- gas-phase protolysis Ti(CH3)(NH2)Cp2 + NH3 → Ti(NH2)2Cp2 + CH4: ωB97X-D3(BJ) reaction entropy at 298 K and 1 bar 0.7 J/(mol K), zero-point contribution to the reaction enthalpy -3.2 kJ/mol
- GaF3(s) (R-3c), etch reaction GaF3(s) + 2 THF(g) → GaF3(THF)2(g): rev-vdW-DF2//r2SCAN+rVV10 (remark: only r2SCAN+rVV10 has a lab check's verdict) overall reaction energy per atom removed 0.23 eV
- transition state of the gas-phase protolysis Sc(Me-amd)Cp2 + HCl → ScCp2Cl + HMe-amd, singlet path, step 1 of 2; HMe-amd: N,N'-dimethylacetamidine, Me-amd: N,N'-dimethylacetamidinate: ωB97X-D3(BJ) Sc-N distance (bond that the reaction breaks) 2.22 Å, Sc-N Mayer bond order (bond that the reaction breaks) 0.97, H-Cl distance (bond that the reaction breaks) 1.43 Å, H-Cl Mayer bond order (bond that the reaction breaks) 0.74, Sc-Cl distance (bond that the reaction forms) 4.35 Å, Sc-Cl Mayer bond order (bond that the reaction forms) 0.03
- ZrHfO4 (Pc), Si incorporated on the Hf sublattice complexed with Al incorporated on the Hf sublattice, polar orthorhombic phase, Hf and Zr in alternate (001) planes, charge -1, C1 symmetry, local vibrational mode: the highest of 3: r²SCAN (remark: its lab check passed, but had no case like this) isotope shift of the harmonic wavenumber (³⁰Si in place of ²⁸Si at the defect's Si) -10.9 cm-1, isotope shift of the harmonic wavenumber (¹⁸O in place of ¹⁶O at an O 1.64 Å from the defect's Si) -11.3 cm-1
- gaseous GeF3I, name: trifluoroiodogermane: G0W0@ωB97X-D3(BJ)//ωB97X-D3(BJ) (remark: not checked against measurements) binding energy of occupied level 8 (counted from the highest, with levels of like energy grouped) 23.2 eV, binding energy of occupied level 9 (counted from the highest, with levels of like energy grouped) 37.2 eV
- Si0.5Ge0.5(100)-(2×1), with one H on each dimer atom, etch step (*Ge)2(*GeH)Si(OH) + H2O(g) → (*Ge)2Si(OH)2 + *GeH2 (H2O breaking the Si-Ge dimer bond), at the Si that starts bonded to O at 1.66, Ge at 2.39, Ge at 2.39 and Ge at 2.46 Å, whose 2.46 Å bond breaks, 1.22 nm² cell: transition-state theory on HSE06-D3(BJ)//r2SCAN+rVV10 (remark: r2SCAN+rVV10 missed its lab check on barriers; one random arrangement of the alloy) log10 of the rate constant of crossing the barrier in s⁻¹ (from the adsorbed state, 25 °C) -9.5, log10 of the rate constant of crossing the barrier in s⁻¹ (from the adsorbed state, 250 °C) -0.4, log10 of the rate constant of crossing the barrier in s⁻¹ (from the adsorbed state, 600 °C) 4.5
- Ga-Zn-O in the amorphous phase (Ga:Zn at. ratio 1:1), O atom (neighbours Ga at 1.84 Å (which has 4 O), Zn at 2.01 Å (4 O), Zn at 2.04 Å (4 O), Ga at 2.22 Å (5 O)), melt-quench model no. 7, without defects, 1 eV smearing, energy calibration from the experimental ZnO peak position: r2SCAN with half a core hole (remark: such values missed their lab check; a learned potential made the glass) onset of the O K-edge absorption (where the cross-section reaches 0.25 Mb) 532.33 eV, centroid of the O K-edge absorption (over 528 to 548 eV) 538.89 eV, peak energy of the O K-edge absorption (1st of 3 peaks) 535.0 eV, peak energy of the O K-edge absorption (2nd of 3 peaks) 543.6 eV, peak energy of the O K-edge absorption (3rd of 3 peaks) 547.1 eV
- aminated monoclinic HfO2(001) slab with 3.8 NH2 and 3.8 OH per nm², both in bridge sites, surface Hf atom (bonded to 5 O and N, and to P of the adsorbate; 1.3 Å below the adsorbate-free surface's top heavy atom) beside intact adsorbed PH3, surface concentration Γ = 0.95 nm⁻²: HSE06 ΔSCF on r2SCAN+rVV10 geometries (remark: its lab check passed, but had no case like this; the surface is metastable, as it has a lower form; its calibration, in a metal, may not carry over; less sure for a transition metal in a compound) core-level Hf 4f7/2 binding energy (from the vacuum level of the adsorbate-free surface, calibrated to one measured line) 20.54 eV